Calculated properties

* PdRb2F5 (P4/mmm, #123), (100)-plane biaxial strain: -2.4%: r²SCAN electronic DOS in a window of about ±0.2 eV centered on the Fermi energy 0.061 states/eV per atom, strain energy per atom 6.443 meV atom⁻¹, mean biaxial stress (tension positive) -2.355 GPa
* Ni2CaSi (P63/mmc, #194): r²SCAN electronic DOS in a window of about ±0.2 eV centered on the Fermi energy 0.528 states/eV per atom
* ordered MgHf0.5Zr0.5Au2 (P4/mmm, #123): r²SCAN electronic DOS in a window of about ±0.2 eV centered on the Fermi energy 0.469 states/eV per atom
* ZnRh5 (Cmmm, #65): SCAN+rVV10 electronic DOS in a window of about ±0.2 eV centered on the Fermi energy 1.230 states/eV per atom
* Pd5Pt (P4/mmm), on the lattice of Pd5Ni: vdW-DF-cx electronic DOS in a window of about ±0.2 eV centered on the Fermi energy 1.958 states/eV per atom
* Ag2MgSrSi2 (P-3m1, #164): r²SCAN+rVV10 electronic DOS in a window of about ±0.2 eV centered on the Fermi energy 0.386 states/eV per atom
* ordered Hf0.5Ti1.5P (I4mm, #107): DFT-LDA electronic DOS in a window of about ±0.2 eV centered on the Fermi energy 0.572 states/eV per atom
* Ru3Rh2Ag (P3m1): GGA-PBEsol electronic DOS in a window of about ±0.2 eV centered on the Fermi energy 1.071 states/eV per atom, shear modulus (VRH average) 134.8 GPa, Young's modulus (Voigt–Reuss–Hill average) 346.1 GPa, elastic constant C11 524.4 GPa, elastic constant C12 182.9 GPa, elastic constant C13 132.9 GPa